The etch step (*NH)Si(CH3)3 + HF(g) → *NH2 + SiF(CH3)3(g) (HF breaking the last Si-N back bond) on hydroxylated (101) face of α-cristobalite (SiO₂) bearing 4.9 Q³ silanols per nm² (cell area 1.63 nm²) was studied in r²SCAN+rVV10, where its change in the cell's outward dipole (after the step, with any gaseous product gone, from the surface before the step) equals -0.05 e Å.